Calculated properties

## Li4RuO5 (I4/m)
r²SCAN results
magnetic moment: 0.00 Bohr magnetons per atom

## RbAlSe<sub>2</sub> (C2/c, No. 15)
HSEsol results
magnetic moment: 0.00 Bohr magnetons per atom

## BaBi<sub>2</sub>O<sub>6</sub> (P-31m, No. 162)
r²SCAN results
magnetic moment: 0.00 Bohr magnetons per atom

## NaZnAs (P-6m2, No. 187)
r²SCAN results
magnetic moment: 0.00 Bohr magnetons per atom

## LiMgPdSb (F-43m)
HSE06 results
magnetic moment: 0.00 Bohr magnetons per atom

## IrPt<sub>2</sub>B<sub>2</sub> (P6<sub>3</sub>/mmc, No. 194)
LDA results
magnetic moment: 0.00 Bohr magnetons per atom

## K2NbVS4 (Pmma)
r2SCAN+rVV10 results
magnetic moment: 0.00 Bohr magnetons per atom

## NiTeO<sub>4</sub> (P2/c, No. 13)
r²SCAN results
magnetic moment: 0.00 Bohr magnetons per atom